triclinic W4Mo (#2) was studied in HSEsol+SOC, where its cell volume per atom equals 15.5 Å3/atom. tetragonal Li2TlAlSe4 (#82) (-2% equibiaxial strain in (001)) was studied in DFT-r2SCAN, where its strain perpendicular to the (001) plane equals 2.375 %. Al5Sb3As2 (Cm) was studied in DFT-HSE06 (remark: doubtful), where its electron effective mass m* equals 0.37 m0. Within DFT-PBEsol, rhombohedral B5N2P2As (#160) (remark: without LO-TO splitting) is found to have an ω_max(Γ) of 1088 1/cm. Na2CaMgAs2 (P-4m2) was studied in PET-OMat-S (machine-learned potential), where its elastic modulus C44 equals 3.74 GPa, its νH equals 0.337, its isotropic aggregate VP equals 3.848 km s⁻¹, its transverse sound velocity vt of the polycrystalline aggregate equals 1.906 km s⁻¹ and its Debye temperature from elastic wave velocities equals 213.3 K. monoclinic Rb2AcLaSe4 (#10) (at the lattice parameters of K2AcLaSe4) was studied in DSH, where its theoretical VBM–CBM gap equals 3.85 eV. Within SevenNet-l3i5 (machine-learned potential), L21 CrCo2In is found to have a formation energy of 0.15 eV per atom. tetragonal K2CaMgAs2 (#115) was studied in DFT-PBEsol, where its theoretical Eg^dir equals 1.300 eV. tetragonal La2AsTe (#123) was studied in DFT-HSE06, where its cell volume per atom equals 31.5 Å3/atom. Within HSE06+BSE, tetragonal Cs2WO4 (#121) is found to have an exciton binding energy (lowest direct state) of 2.652 eV, a first bright exciton energy EX of 3.243 eV and a refractive index n at 589 nm with electron-hole interaction of 1.573. Within PET-MAD-S 1.6+D3(BJ) (machine-learned potential), monoclinic Sn5PbAs6 (#8) is found to have a lowest q = 0 optical phonon frequency ν_opt (minus sign if imaginary) of 35.75 1/cm. Within TM, orthorhombic LuO3 (#63) (-2% equibiaxial strain in (001)) is found to have a theoretical VBM–CBM gap of 0.00 eV. Within DFT-PBEsol, RbC2N2Br (C2/m) is found to have an electron effective mass m* of 0.90 m0. Within DFT-r2SCAN, monoclinic ZrTi2O6 (#8) (under 2.5 GPa) is found to have a cell volume per atom of 11.4 Å3/atom. tetragonal CaAu2Ag2 (#139) was studied in optB88-vdW, where its density of states within about 0.2 eV of the Fermi energy equals 0.347 states/eV per atom. Within PET-OMAD-S (machine-learned potential), monoclinic SnSi2Ge2 (#8) (under 1.5 GPa) (remark: without LO-TO splitting) is found to have an ω_max(Γ) of 398 1/cm. Within DFT-PBEsol, orthorhombic AlBN2 (#31) (under 4 GPa) (remark: without LO-TO splitting) is found to have an ω_max(Γ) of 1009 1/cm. Within DFT (LDA), tetragonal AgZn2GaS4 (#121) is found to have a compression modulus of 83 GPa. CaS2 (C2/c) was studied in mBJ, where its theoretical VBM–CBM gap equals 1.96 eV. Sc3Y2GaN6 (P-6m2) was studied in DFT-r2SCAN, where its hole eff. mass (directional harmonic avg.) equals 0.377 m0. PtPd2Al (P4/mmm) (on the lattice of PtPd2In) was studied in DFT-r2SCAN (remark: without LO-TO splitting), where its ω_max(Γ) equals 176 1/cm. rhombohedral Al5P3Sb2 (#160) ((10-10) in-plane biaxial strain of -4.5%, no out-of-plane cell relaxation) was studied in DFT-HSE06, where its ΔE vs. the undeformed cell equals 59.20 meV/atom and its mean biaxial stress (tension positive) equals -9.777 GPa. Within DFT-HSE06, orthorhombic CsRbLi4AsP (#25) is found to have a density of 2.911 g/cc, an average nearest-neighbor distance of 2.756 Å, a lattice constant a of 4.407 Å, a b-axis lattice constant of 6.927 Å, a c-axis lattice parameter of 6.577 Å and a mean As–neighbor distance (6 nearest neighbors) of 2.597 Å. Within DFT-HSE06, orthorhombic TiTa3Si2 (#42) (+1.5% equibiaxial strain in (001)) is found to have a lowest q = 0 optical phonon frequency ν_opt (minus sign if imaginary) of 108.7 1/cm.